DFT results

With HSE12, we obtain for Pt<sub>4</sub>Pd<sub>3</sub>Au<sub>5</sub> (Cm, No. 8) (remark: doubtful) an energy relative to the composition-weighted average of PtPd<sub>2</sub> and PtAu<sub>2</sub> in their P-3m1 forms of -45.10 meV atom⁻¹.